- O interstitial near the amorphous Al2O3/bixbyite In2O3(001) interface, 1.9 Å from interface 2 in a-Al2O3, coordinated by 2 Al and 1 In in the +2 charge state and by 4 Al in the -2 charge state: HSE (remark: one site in one model; a metastable level; the glass itself may hold the carrier; the defect moves or rebonds away from this site; its depth differs with its charge; this method missed its lab check) ε(0/-1) − E_VBM of bixbyite In2O3 2.55 eV, transition level below conduction band of bixbyite In2O3 (0/-1) 0.05 eV, Fermi level above the amorphous Al2O3 VBM at which charge states 0 and -1 have equal formation energy 2.17 eV, E_CBM(a-Al2O3) − ε(0/-1) 3.27 eV, ε(-1/-2) − E_VBM of bixbyite In2O3 2.33 eV, transition level below conduction band of bixbyite In2O3 (-1/-2) 0.28 eV